{"formula": "YGa", "sg": "Cmcm", "xc": "LDA", "N(E) within ~0.2 eV of E_F [states/eV per atom]": 0.868, "mean Fermi speed [10⁵ m/s]": 2.876}